{"compound": "low quartz (SiO2)", "system": "tin atom occupying a silicon lattice site complexed with a germanium atom occupying a silicon lattice site, charge 0, atom: O with 1 Ge at 1.74 Å and 1 Sn at 1.92 Å, 1.7 Å from the defect", "method": "HSE06 ΔSCF on r2SCAN geometries", "remark": "such values missed their lab check", "change in oxygen 1s binding energy from its perfect-crystal value [eV]": -0.59}
{"compound": "amorphous InGaZnO4 with a low mass density of 5.24 g cm⁻³", "system": "O atom (neighbours Zn at 1.90 Å (which has 4 O), In at 2.08 Å (4 O), In at 2.18 Å (5 O); 2.62 Å from the defect) at interstitial H (charge -1; as H on metal; nearest metals In at 1.9 Å, In at 2.1 Å, Ga at 3.1 Å, Ga at 3.1 Å and Zn at 3.4 Å)", "method": "HSE06 ΔSCF on r2SCAN geometries", "remark": "not checked against measurements; a learned potential made the glass; usually not the lowest form at this charge; without the cell's charged background, about 0.2 eV higher per unit of positive charge", "ΔBE(O 1s) relative to the O mean in the defect-free film [eV]": -1.09}